PBE+D3 gives Rb2SnBr3Cl3 [Fmm2] (remark: doubtful: it includes the strain energy of another functional's geometry) a Rb2SnCl6–Rb2SnBr6 mixing energy (Fm-3m endmembers as reference) of 6.243 meV/atom.